Formula	Case	Method	Remark	Electric quadrupole coupling constant C_Q of the O-17 nucleus [MHz]
low-density amorphous InGaZnO₄ (4.75 g/cm³)	O atom (bonded to 1 In and 2 Ga; 3.40 Å from the defect) at interstitial H (charge +1; as a hydroxyl; nearest metals Ga at 2.3 Å, Ga at 2.6 Å, In at 2.7 Å, Ga at 2.9 Å and Ga at 3.1 Å)	HSE06 on r2SCAN geometries	such values missed their lab check; a learned potential made the glass; includes a lasting rearrangement of the glass	6.36